DFT results

compound, space group, case, functional, result
Ga2AgCuW4, Pm, -, HSEsol, D(E) averaged from about 0.2 eV below to about 0.2 eV above EF 0.371 states/eV per atom
Ru2ReY2, Immm, -, DFT-r2SCAN, average volume per atom 20 Å3/atom
Cd6S5Te, R3, -, DFT-r2SCAN, conduction-band effective mass 0.14 m₀
zircon-type VBiO4, -, "biaxial ε∥ = -0.8%, (100) plane", DFT-PBEsol, hole conductivity effective mass (directional harmonic mean) 0.728 m₀; energy difference ΔE with respect to the unstrained lattice 1.893 meV atom⁻¹; mean in-plane stress σ∥ (positive = tensile) -2.409 GPa